DFT results

Within DFT (LDA), InAuO in P4/mmm is found to have a formation energy of -0.11 eV per atom.

S$_7$Se$_3$Zr$_5$ in P3m1 was studied in PBE+D3(BJ), where its formation energy equals -1.58 eV per atom.

Within PW91, Ge$_7$Sn$_5$ in P3 (remark: doubtful: it includes the strain energy of another functional's geometry) is found to have a formation energy of 0.06 eV per atom.

AlGaTi$_2$ in P4/mmm was studied in MACE-MPA-0 (machine-learned potential), where its formation energy equals -0.45 eV per atom.

Within DFT-PBEsol, C$_6$Nb$_3$Ta$_2$Ti in Pm is found to have a formation energy of -0.72 eV per atom.

Ge$_3$O$_8$Sn$_5$ in Cm was studied in DFT (LDA) (remark: doubtful: it includes the strain energy of another functional's geometry), where its formation energy equals -1.31 eV per atom.

Within DFT-PBE, Cu$_5$W in P6$_3$22 is found to have a formation energy of 0.33 eV per atom.

GaInSe$_2$ in I222 was studied in DFT-PBEsol, where its formation energy equals -0.41 eV per atom.

MoP in P6$_3$/mmc was studied in DFT-PBE, where its formation energy equals -0.65 eV per atom.

CCaGeS in Pmm2 was studied in DFT-PBE, where its formation energy equals -0.08 eV per atom.

Within PBE+D3(BJ), HgPbSe$_2$ in P3m1 is found to have a formation energy of -0.20 eV per atom.

Within DFT-PBEsol, AgAlCuPt in Pmmm is found to have a formation energy of -0.38 eV per atom.

Within DFT (LDA), AlCo$_3$ in P$\bar{3}$m1 (remark: doubtful: it includes the strain energy of another functional's geometry) is found to have a formation energy of -0.05 eV per atom.

Within SevenNet-0 (machine-learned potential), Ge$_3$Si$_5$V$_2$W$_2$ in Pm is found to have a formation energy of -0.29 eV per atom.

Within PBE+U, Ba$_3$O$_9$SrV$_2$ in P6$_3$/mmc is found to have a formation energy of -2.96 eV per atom.

CO$_4$Ti in Pmn2$_1$ was studied in SevenNet-l3i5 (machine-learned potential), where its formation energy equals -1.51 eV per atom.

InN$_2$Sc in R$\bar{3}$m was studied in rev-vdW-DF2, where its formation energy equals -0.95 eV per atom.

TaVCN in R3m was studied in DFT-PBEsol, where its formation energy equals -0.89 eV per atom.

Within DFT-PBEsol, a sheet of CuF2 is found to have a formation energy of -1.43 eV per atom.

CRuZr in P$\bar{6}$2m was studied in DFT-PBE, where its formation energy equals -0.32 eV per atom.

In experiments on CrO2 (P42/mnm), the formation enthalpy is -598 kJ/mol (298 K). Within DFT-PBEsol, rutile CrO$_2$ in P4$_2$/mnm (input structure in space group 58, Pnnm) is found to have a formation energy of -1.99 eV per atom.

Within PBE+D3(BJ), a nanosheet of AlCdInTe$_4$ (remark: doubtful: it includes the strain energy of another functional's geometry) is found to have a formation energy of -0.21 eV per atom.

BaO$_6$Sc$_2$Sn in R32 was studied in MACE-MPA-0 (machine-learned potential), where its formation energy equals -2.77 eV per atom.

C$_4$NbTaV$_2$ in C2/m was studied in DFT-PBE (remark: doubtful: it includes the strain energy of another functional's geometry), where its formation energy equals -0.53 eV per atom.